Simulation summary

| crystal | space group | case | method | remark | result |
|---|---|---|---|---|---|
| an extra Cu atom in amorphous HfAl2O5 | - | Fermi level at mid-gap | r2SCAN+rVV10 on r2SCAN geometries | not checked against measurements; a learned potential made the glass | most stable charge state 1 e |
| a (110) superlattice of perovskite SrTiO3 and CaHfO3 | - | 1 and 1 cation planes in turn, stress-free, space group Ccc2, pseudocubic axes a ≤ b | r2SCAN+rVV10 | not checked against measurements; omits the quantum motion that keeps real SrTiO3 non-polar | mean polar displacement of Ti along a 0.000 Å; mean polar displacement of Ti along b 0.000 Å; mean polar displacement of Ti along c 0.217 Å |
| aqueous conversion of [Cu(C2HO4)(H2O)2] (roughly seesaw, singlet, ligand bound by 2 carboxyl O, protonated at carboxyl O) to [Cu(C2HO4)(H2O)2] (T-shaped, singlet, ligand bound by 1 carboxyl O, protonated at carboxyl O) | - | ligand, in any protonation state: oxalate | r2SCAN-D4/SMD//B3LYP-D4 with no outer waters | not checked against measurements | standard Gibbs energy change at 25 °C 4.3 kJ/mol |
| α-cristobalite SiO₂(101) terminated by 4.9 non-geminal single silanol groups per nm² | - | reaction O-SiPh(OMe)2* + H2O + H2O → O-SiPh(OH)(OMe)* + MeOH + H2O (co-reactant's ligand exchange; following O-H* + SiPh(OMe)3 → O-SiPh(OMe)2* + MeOH; the grafted Si is bonded to one O of the surface), 1.63 nm² cell | rev-vdW-DF2//r2SCAN+rVV10 | r2SCAN+rVV10 missed its lab check on barriers; a higher saddle may lie on the way | activation barrier (from the adsorbed state) 1.22 eV; transition-state energy (relative to the separated reactants) -0.04 eV; reverse barrier (from the adsorbed products) 0.92 eV; overall barrier (largest rise from any state to a later one, desorption included) 1.32 eV |
| Al(111) with one Al atom 4.7 Å below the surface replaced by Ge | - | - | BEEF-vdW on rescaled rev-vdW-DF2 geometries | the same calculation in rev-vdW-DF2 missed its lab check on pure metals | substitution energy (Ge taken from solid Ge, Al returned to solid Al) 0.51 eV |
| zircon-type hafnium silicate | - | missing Si atom, net spin 4 μB at charge +2 and 3 μB at charge +1, in a metastable form at charge +1 | HISS | the same atoms are lower as another defect | mass-weighted displacement ΔQ between the charge states (+2/+1) 3.37 amu^½ Å; largest displacement of an atom between the charge states (+2/+1) 0.18 Å |
| layered hexagonal AlN alloyed with Zn and Mo (6.25% and 2.08% of the cation sublattice, respectively), flat layers imposed | - | stress-free, one quasi-random Al44Zn3MoN48 cell | r2SCAN+rVV10 | - | effective coordination number of N 4.6; mean bond length of N 1.948 Å |
| Ca-doped SrZrO₃ perovskite (4 Ca replacing Sr per 8 f.u.) | - | one quasi-random cell, stress-free, space group Pm, pseudocubic axes a ≤ b ≤ c, single domain at 0 K and fixed strain | PBEsol | not checked against measurements; the perovskite cell's tilts and polarity may come from its cation order; the cell is polar, so this may be a frozen ferroelectric's response | permittivity between fields of ±1 MV/cm (along a) 49.0; polarization induced by 1 MV/cm (along a) 4.25 μC/cm²; energy density stored at 1 MV/cm (along a) 2.11 J/cm³ |
| IGZO (InGaZnO₄) | P2/m, monoclinic | Ga-on-Zn antisite defect paired with a Zn-on-Ga antisite defect, with its cations ordered, in its lowest form at each charge | r2SCAN | not checked against measurements | relaxation volume (charge 0) 0.4 Å³; slope of the formation energy with tensile biaxial strain in the (001) plane (charge 0) 9 meV/%; slope of the formation energy with tensile strain under uniaxial stress along [100] (charge 0) 17 meV/% |
| a free-standing (001) film of 6 cation layers cut from monoclinic (P21/c) ZrO2 | - | with 1 HCl taken up on each face per 27 Å² cell | r2SCAN+rVV10 | not checked against measurements | surface energy (mean of both faces, relative to the crystal and free HCl at 0 K) 0.5 J/m²; energy relative to the bulk monoclinic (P21/c) phase and free HCl at 0 K 152.4 meV per cation; energy change from the bare film (per HCl taken up, negative if favorable) -2.144 eV |
| bare TiN(100) versus amorphous SiO2 with 4.1 OH per nm² | - | initial uptake of RuO4 after the inhibitor trimethoxy(phenyl)silane (100 Pa; a layer with a one-molecule gap in each cell wherever it stays), precursor at 10 Pa | transition-state theory on optB88-vdW//r2SCAN+rVV10 (no better than guessing on published processes) | r2SCAN+rVV10 missed its lab check on sticking probabilities; first steps on ideal surfaces, not a film's selectivity; one patch of a glass that a learned potential made; the limits are for a further step that takes 1 s or no time; the slab has a lower form; this approach missed its lab check on selectivity; uptake on TiN(100) may be too high | lower limit of log10 of the uptake rate on TiN(100) over that on SiO2 (150 °C) 10.1; upper limit of log10 of the uptake rate on TiN(100) over that on SiO2 (150 °C) 22.2 |
| the reaction SiH2OH* → SiHOH* + H* on Ru(10-11) | - | - | r2SCAN+rVV10//rev-vdW-DF2 | not checked against measurements | reaction energy (each species adsorbed separately) -0.39 eV |
| Si(100)-(2×1), with one H on each dimer atom | - | HfCl4 adsorbed on a full inhibitor layer of butylphosphonic acid (bound by BuPO3H2 + H* → PC4H10O3* + H2; 5.1 per nm²), 1.18 nm² cell | r2SCAN+rVV10 | not checked against measurements | molecular adsorption energy (negative if bound) -0.43 eV |
| wurtzite AlN | P63mc | C on N's site | HSE06 | not checked against measurements | zero phonon line (electron capture at charge 0) 3.93 eV; relaxation energy (electron capture at charge 0) 0.87 eV; mean phonon energy (electron capture at charge 0) 82 meV; lower bound on the Huang Rhys factor (electron capture at charge 0) 10.7; classical barrier to nonradiative capture (electron capture at charge 0) 2.68 eV; emission peak if radiative (electron capture at charge 0) 3.06 eV |
| gaseous GaH(NMe2)2 | - | name: bis(dimethylamido)hydridogallium | PBE0-D3(BJ)//ωB97X-D3(BJ) | - | vertical ionization energy 7.36 eV |
| 3C-silicon carbide | F-43m, cubic | W substituting for C, charge +2, W relaxed off the site | PBEsol (partly with r2SCAN force constants) + T-matrix | not checked against measurements; the defect's scattering is probably a little low; a weak resonance can come from the cell's size; from a small supercell, whose images affect the defect strongly | resonant phonon-scattering frequency 3.4 THz |